{"compound": "low-density amorphous structure of InGaZnO4 at 5.53 grams per cubic centimetre", "system": "Ga atom (bonded to 4 O; 3.74 Å from the defect) at an O vacancy (charge 0; the missing O was bonded to 1 In, 2 Ga and 1 Zn; nearest metals Zn at 1.5 Å, Ga at 1.7 Å, Ga at 2.3 Å, In at 2.4 Å and Ga at 3.7 Å)", "method": "HSE06 on r2SCAN geometries", "remark": "such values missed their lab check; a learned potential made the glass", "⁷¹Ga C_Q [MHz]": 22.0}
{"compound": "(0001) face of 4H-SiC with a single hydrogen atom on every outermost silicon", "system": "reaction Si-H* + RuCp2 → Si-Ru(C5H5)* + CpH (RuCp2 = bis(cyclopentadienyl)ruthenium), 0.98 nm² periodic slab, gas held at 10 Pa", "method": "transition-state theory on optB88-vdW//r2SCAN+rVV10", "remark": "r2SCAN+rVV10 missed its lab check on sticking probabilities; a higher saddle may lie on the way; on the hexagonally stacked one of this polytype's two terraces", "Arrhenius parameter E_a for the rate constant from the adsorbed state at 250 °C [eV]": 2.93, "log10 of the rate constant from the adsorbed state in s⁻¹ at 250 °C": -15.3, "log10 k_r (reverse reaction, k_r in s⁻¹) at 250 °C": 8.8, "log10 of the reaction probability at 250 °C": -27.3}
{"compound": "MgO", "space_group": "Fm-3m", "system": "vacancy of Mg, charge 0, spin 1, about D4h symmetry, nucleus: Mg with 6 O at 2.01 to 2.23 Å, 2.23 Å from the atom with the most spin, mean of 2 alike", "method": "DD-PBE0 on HSE06 geometries", "remark": "HSE06, which gave the structure, may spread the hole too far", "magnesium-25 quadrupole coupling constant eQV_zz/h [MHz]": 7.28, "integrated spin magnetization in the atom's Voronoi volume [electrons]": 0.010}
{"compound": "InP(100)-(2×2), ending in P dimers with one H each", "system": "etch step *PH + HBr(g) → Br (on 2 In) + *PH-H (HBr splitting its H-Br bond), 1.39 nm² cell", "method": "RPBE//r2SCAN+rVV10", "remark": "not checked against measurements", "E_ads of the reactant prior to reaction (more negative = stronger binding) [eV]": -0.01, "reaction energy from the separated reactants to the product [eV]": -0.88}
{"compound": "Al8Mo3", "space_group": "C2/m", "system": "Cl on Al's site, the 4i Al site whose nearest neighbor is Mo at 2.55 Å, cell with β = 101°", "method": "r²SCAN", "remark": "not checked against measurements", "formation energy relative to the most stable Cl site in the extreme Al-rich limit, where a native defect has zero formation energy [eV]": 2.99, "formation energy relative to the most stable Cl site in the extreme Mo-rich limit, where a native defect has zero formation energy [eV]": 0.47, "relative formation energy of Cl (most stable site = 0) at chemical potentials midway between the two limits [eV]": 1.08}
{"compound": "zero-bias MIM junction of FE Hf0.5Zr0.5O2(111) (Pca2_1) with Ru(0001) on both sides", "system": "6 cation planes thick, ordered alloy, hcp Ru strained to fit the film, abrupt single-domain model, polarization counted from cubic fluorite, polarized from bottom to top, with one O vacancy just above cation plane 5 from the bottom (by its place in the cubic fluorite), on a site that is fourfold in the bulk, one per 45 Å², neutral cell", "method": "PBEsol on r2SCAN+rVV10 geometries", "remark": "not checked against measurements", "formation energy of a vacancy with respect to O2 at 0 K, without correction [eV]": 5.63}
{"compound": "breakdown of Sc(CH3)Cl2 already adsorbed on Al/Sc-terminated Al3Sc(111) into ScCl2* and CH3*", "method": "harmonic transition-state theory on optB88-vdW//rev-vdW-DF2", "remark": "the same calculation in rev-vdW-DF2 missed its lab check on barriers", "log10 of the forward rate constant in s⁻¹ at 200 °C": 6.7, "log10 of the forward rate constant in s⁻¹ at 300 °C": 7.8, "log10 of the forward rate constant in s⁻¹ at 400 °C": 8.6, "lg(k_rev/s⁻¹) at 300 °C, site-normalised, unit coverages": 9.3}
{"compound": "1T-PtSe2 (monolayer, free-standing), defect: O adatom", "method": "dielectric-dependent range-separated hybrid r2SCAN", "equilibrium charge state at midgap [e]": 0.00, "single stable charge state [e]": 0.00}
{"compound": "a-Al2O3 with an OH site density of 7.2 sites/nm²", "system": "bis(tert-butylimido)bis(dimethylamido)molybdenum adsorbed on a full inhibitor layer of bis(dimethylamino)dimethylsilane (bound by SiMe2(NMe2)2 + H* → SiC4H12N* + C2H7N; 1.8 per nm²), less one molecule per cell,, slab cell with a surface area of 1.11 nm²", "method": "rev-vdW-DF2//r2SCAN+rVV10", "remark": "not checked against measurements; crowded by its periodic images; it binds more strongly between the inhibitors; one patch of a glass that a learned potential made; the slab has a lower form", "E_ads of the molecule (negative = bound) [eV]": -1.10}
{"compound": "a free-standing (001) film of 6 cation layers cut from polar orthorhombic (Pca21) ZrO2", "system": "polar axis c, with 1 × (O replaced by NH) on each face per 27 Å² cell, faces named by its polarization as cut", "method": "r2SCAN+rVV10", "remark": "not checked against measurements; the film left that phase as it relaxed, and what it became depends on the search", "⟨M–O⟩ bond length of 4-coordinated O at the negative polar (P⁻) termination [Å]": 2.24, "average net Bader charge of O with 4 cation neighbors at the P− surface [e]": -1.38}
{"compound": "CH2(a) → CH(a) + H(a) on the (110) face of CsCl-prototype RuSi terminated by both Ru and Si", "method": "harmonic transition-state theory on r2SCAN+rVV10//rev-vdW-DF2", "remark": "the same calculation in rev-vdW-DF2 missed its lab check on barriers", "log10 of the forward rate constant in s⁻¹ at 200 °C": 10.6, "log10 of the forward rate constant in s⁻¹ at 300 °C": 11.0, "log10 of the forward rate constant in s⁻¹ at 400 °C": 11.3, "lg(k_rev/s⁻¹) at 300 °C, site-normalised, unit coverages": 11.1}
{"compound": "nitrogen incorporated in place of oxygen in an amorphous Ga-Zn-O network (Ga-to-Zn ratio of 2 to 1)", "system": "O site with bond lengths of 1.85, 2.03 Å (O–Ga) and 2.12, 2.15 Å (O–Zn) before defect formation, ε_F at the CBM, μ = ½E(N2) and ½E(O2)", "method": "HISS", "remark": "a learned potential made the glass; not checked against measurements, and a related check on crystals missed; one site in one model; includes a lasting rearrangement of the glass", "defect formation energy, q = +1 [eV]": 6.37}
{"compound": "interstitial H near the interface of SiO2 on the polar faces of GaN", "system": "5.0 Å into the GaN from interface 1, the Ga face, (0001), of GaN against SiO2, bonded to 1 N at charge +1, bonded to 3 Ga at charge -1", "method": "HSE", "remark": "one site in one model; one charge is only metastable; this method missed its lab check; includes rebonding", "Franck–Condon (vertical) charge transition level, 0 → +1, above the GaN valence band edge [eV]": -0.03, "relaxation energy after the vertical transition from charge 0 to +1 [eV]": 3.83, "configuration-coordinate difference ΔQ between the +1 and 0 charge states [amu^½ Å]": 8.2}
{"compound": "amorphous phase of In-Ga-Zn-O with 4:1:1 cation stoichiometry", "system": "O atom (bonded to 2 In and 1 Ga at 1.85 to 2.17 Å), quenched, defect-free, sample ID 2", "method": "LAK on r2SCAN geometries", "remark": "such values missed their lab check; a learned potential made the glass", "oxygen-17 quadrupolar coupling C_Q [MHz]": 4.01}
{"compound": "Cl elimination from adsorbed cyclo[CH(SiCl2)CHCHCHCH] to adsorbed cyclo[CH(SiCl)CHCHCHCH] plus adsorbed Cl on the Si-terminated TaSi2(10-12) surface", "method": "RPBE//rev-vdW-DF2", "remark": "not checked against measurements", "ΔE of reaction with adsorbates at infinite separation [eV]": -0.23}
{"compound": "α-cristobalite SiO2(101) surface with 4.9 single silanol groups per nm²", "system": "band of the O-H stretch of hydrogen-bonded OH bonded to Hf and Si (one mode per cell) at the reacting site before the step O-HfCl3* + H2O → O-HfCl2(OH)* + HCl (earlier: HfCl4 binds at O-H and loses Cl as HCl), A_cell = 1.6 nm²", "method": "rev-vdW-DF2", "average interatomic distance in the bonds that stretch [Å]": 0.990}
{"compound": "P21/c monoclinic phase of ZrO2 with Ce dopants occupying 6.25% of cation sites", "system": "-3% biaxial strain relative to the polar phase's (001) plane, lowest-energy orientation for this phase, one Zr30Ce2O64 SQS cell", "method": "DFT-LDA", "remark": "not checked against measurements; the monoclinic phase is strongly distorted", "relative energy with respect to the ferroelectric Pca2_1 film [meV per formula unit]": -12.9}
{"compound": "5-coordinated surface site of GaF3 (01-12)", "system": "reaction GaI2* + F* → Ga vacancy + GaFI2(g) at a top Ga atom (originally bonded to 5 F), A = 2.01 nm² per surface cell", "method": "rev-vdW-DF2//r2SCAN+rVV10", "remark": "not checked against measurements; a state may be metastable", "E_des of the etch product [eV]": 2.87}
{"compound": "dissociation step MoN(CO)2(ad) → MoN(CO)(ad) + CO(ad) on β-Mo2N(001) with mixed Mo/N termination", "method": "harmonic transition-state theory on RPBE//rev-vdW-DF2", "remark": "the barrier may be far too high, as the path may not begin at the reactant's lowest pose; the saddle is mainly another motion than the bond's breaking", "log10 of the forward rate constant in s⁻¹ at 200 °C": 2.6, "log10 of the forward rate constant in s⁻¹ at 300 °C": 4.3, "log10 of the forward rate constant in s⁻¹ at 400 °C": 5.5, "lg(k_rev/s⁻¹) at 300 °C, site-normalised, unit coverages": 3.7}
{"compound": "gaseous Fe(dmbd)(CO)2", "system": "name: dicarbonyl(2,3-dimethylbutadiene)iron", "method": "ωB97M-V//ωB97X-D3(BJ)", "remark": "a ground state's spin is unsure", "energy of the optimised cation relative to the vertically ionised molecule [eV]": -0.85}
{"compound": "amorphous phase of In-Ga-Zn-O with 4:2:3 cation stoichiometry", "system": "In atom (bonded to 5 O; to 6 O without the defect; 2.47 Å from the defect) at an O vacancy holding two H (charge +2; as one H on metal and a hydroxyl; the missing O was bonded to 3 In; nearest metals In at 2.1 Å, In at 2.5 Å, Zn at 2.8 Å, In at 2.9 Å and Zn at 3.4 Å)", "method": "r²SCAN", "remark": "not checked against measurements; a learned potential made the glass; without the cell's charged background, about 0.2 eV higher per unit of positive charge; with the core hole its sign may differ", "initial-state In 1s core-level shift (CLS) from the mean In binding energy in the defect-free film [eV]": 0.29, "defect-induced initial-state shift in the In 1s binding energy of the same atom [eV]": 0.20}
{"compound": "near-interface Si dangling bond with three N back-bonds at Si3N4 on both polar faces of Al0.25Ga0.75N", "system": "amorphous Si3N4 on Al0.25Ga0.75N(000-1) (N face), interface no. 2, 1.0 Å from the interface into the Si3N4", "method": "HSE", "remark": "one site in one model", "total spin magnetization in charge state +1 [μB]": 0.00, "shortest interatomic distance from the Si atom to a bonded neighbour, N, charge state +1 [Å]": 1.722, "IAO charge of the Si atom, charge state +1 [e]": 1.46}
{"compound": "SrPtIn2 intermetallic", "space_group": "Cmcm", "system": "r²SCAN meta-GGA geometry, axes labelled b, c, a from longest to shortest", "method": "r²SCAN", "Sharvin conductance per unit area through the (111) plane [×10¹⁵ S/m²]": 0.404}
{"compound": "B-O bond cleavage in [BF3-OH]⁻ by HF in aqueous solution", "system": "extra explicit H2O: 3, etchant: 1 mol/L, pathway: direct, no adduct", "method": "ωB97M-V/C-PCM//B3LYP-D4", "remark": "this method missed its lab check", "free energy of the pre-reaction complex with respect to the isolated reactants at 25 °C [kJ/mol]": 9.4, "activation free energy with respect to the isolated reactants at 25 °C (B–F formation with B–O scission) [kJ/mol]": 113.8, "free energy of the product complex with respect to the isolated reactants at 25 °C [kJ/mol]": -8.6}
{"compound": "CoAl intermetallic", "space_group": "Pm-3m", "system": "substrate-free layer, 2.4 nm thick, parallel to the (110) plane, number of atomic layers: 12, T: 300 K, transport axis: [1-10]", "method": "RPBE on rescaled PBEsol geometries", "remark": "not checked against measurements", "Sharvin conductance per width G_Sh/W at a Fermi-level offset of -0.2 eV [G₀/nm]": 13.1, "Sharvin conductance per width G_Sh/W at a Fermi-level offset of -0.1 eV [G₀/nm]": 11.5, "Sharvin conductance per width G_Sh/W at a Fermi-level offset of +0.1 eV [G₀/nm]": 13.2, "Sharvin conductance per width G_Sh/W at a Fermi-level offset of +0.2 eV [G₀/nm]": 17.5}
{"compound": "a free-standing (100) film of 5 cation layers cut from rutile (P42/mnm) SnO2", "system": "bare", "method": "HSE06 on r2SCAN+rVV10 geometries", "remark": "this method missed its lab check; the k-mesh can miss a band edge", "IP (bulk VBM, average of both sides) [eV]": 9.28}
{"compound": "gas-phase dissociation AlCl2(OPh)⁻ → AlCl(OPh)⁻ + Cl", "method": "ωB97M-V//ωB97X-D3(BJ)", "remark": "not checked against measurements", "ΔE_diss(0 K) [eV]": 3.85}
{"compound": "InGaZnO4:Ge (R3m, 11.1% substitution on the Ga site, [Ge] = 1.4×10²¹ cm⁻³)", "system": "Ga and Zn on separate crystal planes, periodically arranged neutral dopants, cell fixed to the undoped r2SCAN one, spin-orbit interaction omitted", "method": "LAK on r2SCAN geometries", "remark": "not checked against measurements", "Fermi level position above the CBM (pristine host, same electron density, compensating jellium) [eV]": 1.312}
{"compound": "m-HfO2", "system": "substitutional carbon impurity at the oxygen site, O_3c site, defect charge +4, C relaxed to an interstitial-like position next to the vacated site, without scattering by free carriers, averaged over x, y and z", "method": "HSE06 (partly with r2SCAN force constants) + T-matrix and Boltzmann transport", "remark": "the same calculation in r2SCAN missed its lab check on dopants that give free carriers; the defect's scattering is probably a little low; the host's anharmonic force constants fit less well than usual", "phonon thermal conductivity at 300 K and a defect density of 1 × 10¹⁷ cm⁻³ [W/(m K)]": 13.0, "lattice thermal conductivity at 300 K for a defect concentration of 1 × 10¹⁸ cm⁻³ [W/(m K)]": 13.0, "κ_L at 300 K with 1 × 10¹⁹ defects/cm³ [W/(m K)]": 12.3, "lattice contribution to the thermal conductivity at 300 K with 1 × 10²⁰ defects per cm³ [W/(m K)]": 8.96, "κ_ph (T = 300 K, n_def = 1 × 10²¹ cm⁻³) [W/(m K)]": 4.12}
{"compound": "wurtzite BeO", "system": "substitutional lithium impurity at the beryllium site", "method": "HSE", "remark": "a lower state may be missing; a further charge may be stable; not checked against measurements", "highest stable charge q [e]": 1, "minimum stable charge q_min [e]": -1}
{"compound": "amorphous indium zinc oxide with an atomic In:Zn ratio of 1:3", "system": "O atom (bonded to 1 In and 3 Zn; to 1 In and 4 Zn without the defect; 3.40 Å from the defect) at interstitial H (charge +1; as a hydroxyl; nearest metals Zn at 2.3 Å, Zn at 2.3 Å, Zn at 2.5 Å, Zn at 2.5 Å and In at 2.6 Å)", "method": "HSE06 on r2SCAN geometries", "remark": "such values missed their lab check; a learned potential made the glass", "oxygen-17 quadrupolar coupling C_Q [MHz]": -2.45}
{"compound": "Mo(110) with 3.6 F per nm² on its terrace", "system": "etch step *MoF3 + *F → MoF4(g) (the Mo is an adatom, and takes F from the terrace), 1.12 nm² cell", "method": "r2SCAN+rVV10", "remark": "not checked against measurements; a structure isn't fully relaxed", "reaction energy to the adsorbed products, before desorption [eV]": 0.19, "reaction energy to the adsorbed product in its lowest form found [eV]": -0.33}